Simulation summary

rVV10 run on SnCdSeTe (Amm2) (remark: without LO-TO splitting) finished: ω_max(Γ) = 157 cm-1
DFT-r2SCAN run on Sn2AuPt9 (P4/mmm) (remark: without LO-TO splitting) finished: ω_max(Γ) = 177 cm-1
DFT-PBEsol run on SnCdO3 (R32), in the unit cell of ZnSnO3 (remark: without LO-TO splitting) finished: ω_max(Γ) = 739 cm-1
SevenNet-l3i5+D3(BJ) (machine-learned potential) run on Ga6Ca4O12S (I-43m) (remark: without LO-TO splitting) finished: ω_max(Γ) = 729 cm-1
DFT-PBEsol run on TlAg2RbSe2 (P-3m1) (remark: without LO-TO splitting) finished: ω_max(Γ) = 156 cm-1
DFT (LDA) run on ZnHg3Se2Te2 (R3m) (remark: without LO-TO splitting) finished: ω_max(Γ) = 213 cm-1
DFT-r2SCAN run on Al2GaP3 (P3m1), ε = +1.6% along [0001], all other strain components zero (remark: without LO-TO splitting) finished: ω_max(Γ) = 440 cm-1
DFT-PBEsol run on IrCsS2 (R3m) (remark: without LO-TO splitting) finished: ω_max(Γ) = 340 cm-1
r2SCAN+D3(BJ) run on C10H16O5 (P1), 2 GPa (remark: without LO-TO splitting) finished: ω_max(Γ) = 3459 cm-1
MACE-MPA-0 (machine-learned potential) run on La2RbNaO4 (P-6m2) (remark: without LO-TO splitting) finished: ω_max(Γ) = 470 cm-1
rev-vdW-DF2 run on CuN2 (R-3m) (remark: without LO-TO splitting) finished: ω_max(Γ) = 339 cm-1
DFT-PBEsol run on Rh2CaS6 (P-31m) (remark: without LO-TO splitting) finished: ω_max(Γ) = 345 cm-1
PET-OMat-S (machine-learned potential) run on AgCu5 (R32) (remark: without LO-TO splitting) finished: ω_max(Γ) = 230 cm-1
MACE-MPA-0 (machine-learned potential) run on ordered Au2Te0.5Se2.5 (I4/m) (remark: without LO-TO splitting) finished: ω_max(Γ) = 148 cm-1
DFT-HSE06 run on Al4Ir2Mn (R-3m) (remark: without LO-TO splitting) finished: ω_max(Γ) = 378 cm-1
DFT-HSE06 run on Pd6GaTe (P4/mmm) (remark: without LO-TO splitting) finished: ω_max(Γ) = 210 cm-1
PET-OMAD-S (machine-learned potential) run on Ba3Au4In2 (C2/m) (remark: without LO-TO splitting) finished: ω_max(Γ) = 137 cm-1
DFT-HSE06 run on SnAgCu4 (C2) (remark: without LO-TO splitting) finished: ω_max(Γ) = 200 cm-1
DFT-r2SCAN run on NdIr2Cd (Pmma) (remark: without LO-TO splitting) finished: ω_max(Γ) = 186 cm-1
PET-OMat-S (machine-learned potential) run on Zn3CdSeTe3 (Amm2) (remark: without LO-TO splitting) finished: ω_max(Γ) = 167 cm-1
MACE-MPA-0 (machine-learned potential) run on Co7Cr3 (C2/m) (remark: without LO-TO splitting) finished: ω_max(Γ) = 224 cm-1
SevenNet-l3i5 (machine-learned potential) run on Co2PtCuO4 (P2/m) (remark: without LO-TO splitting) finished: ω_max(Γ) = 690 cm-1
rVV10 run on RuN3O3Br (P6_3mc) (remark: without LO-TO splitting) finished: ω_max(Γ) = 1780 cm-1
MACE-MPA-0 (machine-learned potential) run on AlHfS2 (R-3m) (remark: without LO-TO splitting) finished: ω_max(Γ) = 318 cm-1
DFT-PBEsol run on LaSn (Pm-3m) (remark: without LO-TO splitting) finished: ω_max(Γ) = 110 cm-1
PET-OMat-S (machine-learned potential) run on Fe2MnRh6Ti3 (C2/m) (remark: not the ground state; without LO-TO splitting) finished: ω_max(Γ) = 263 cm-1
DFT-PBEsol run on SnCdP2 (P-4m2) (remark: without LO-TO splitting) finished: ω_max(Γ) = 316 cm-1
MACE-MPA-0 (machine-learned potential) run on CoZr2Ge2 (C2/m) (remark: without LO-TO splitting) finished: ω_max(Γ) = 300 cm-1
DFT-HSE06 run on W3CAs (Cmcm) (remark: without LO-TO splitting) finished: ω_max(Γ) = 816 cm-1
DFT-PBEsol run on InCr2C (R3m) (remark: without LO-TO splitting) finished: ω_max(Γ) = 672 cm-1
DFT-HSE06 run on NiAgCu2In2 (P3m1) (remark: without LO-TO splitting) finished: ω_max(Γ) = 182 cm-1
DFT-PBEsol run on Al4CuPtEu2 (Amm2) (remark: without LO-TO splitting) finished: ω_max(Γ) = 342 cm-1